Calculated properties

formula, space group, functional, calculated lowest direct bandgap [eV]
cubic perovskite AgMgF3, Pm-3m, HSE06@PBE, 4.764